1. InGaPAs [Cm, no. 8], (010) face, 6.1-Å-thick slab: GGA-PBE theoretical bandgap energy 0.4 eV
2. Nb2VSn intermetallic [Ama2, no. 40]: r²SCAN electronic DOS in a window of about ±0.2 eV centered on the Fermi energy 1.277 states/eV per atom
3. β-Ge3N4 [P63/m, no. 176], neutral H_i defect, periodic cell with 28 atoms: GGA-PBE largest displacement magnitude among host-lattice atoms 0.285 angstrom
4. dolomite-type SrB2SnO6, Bi_Sn defect, 1 of 4 replaced: r²SCAN+rVV10 substitution energy 3.3 eV
5. PtNiSi2 [Pmc21], Pd substituting for Ni, 1 in 8: GGA-PBE lattice constant a 3.500 angstrom, lattice parameter b 5.882 angstrom, c-axis lattice parameter 5.426 angstrom, avg. dopant–NN distance (10 neighbors) 2.621 angstrom, volumetric strain based on volume per atom 1.406 %
6. tungsten rhenium oxide WReO6 [P4/mmm, no. 123], Cl_O defect (next to 2 Re), 1 of 24 replaced: GGA-PBE (remark: doubtful) substitution energy 2.1 eV
7. InGaS3 [R3c]: GGA-PBEsol G_H 27.17 GPa, Hill Young's modulus E_H 73.81 GPa, C11 141.2 GPa, C12 80.80 GPa, C13 53.87 GPa, C33 128.1 GPa
8. ZnSiN2 [P3m1], (11-20) surface, 9.2 Å film: PBE0@PBE theoretical bandgap energy 3.2 eV
9. WGeSi [Cmcm], As substituting for Si, 1 in 12: GGA-PBE lattice constant a 4.663 angstrom, lattice parameter b 8.097 angstrom, c-axis lattice parameter 4.657 angstrom, avg. dopant–NN distance (10 neighbors) 2.723 angstrom, volumetric strain based on volume per atom 0.678 %
10. rock-salt HoS, (110) face, 3.9-Å-thick slab: revPBE net spin moment 2.4 μB per atom
11. Cs2SnBr2I4 [Imm2, no. 44]: PET-OMat-S (machine-learned potential) (remark: without LO-TO splitting) ω_max(Γ) 176 1/cm
12. nickel palladium antimonide Ni2PdSb4 [C2/m, no. 12]: GGA-PBEsol electronic DOS in a window of about ±0.4 eV centered on the Fermi energy 0.516 states/eV per atom, formation energy referenced to the C2/m phases of Ni3Sb4 and Pd3Sb4 7.577 meV atom⁻¹